In the lab, CaSeO4 (phase not stated) shows a formation enthalpy of -265.25 kcal/mol (298 K). Calculations on monazite-type CaSeO4 with r2SCAN+rVV10 yield a formation energy from the elements of -1.9 eV atom⁻¹. With r2SCAN meta-GGA, we obtain for Sc4TiN5 (space group I4/m) a formation energy from the elements of -2.1 eV atom⁻¹.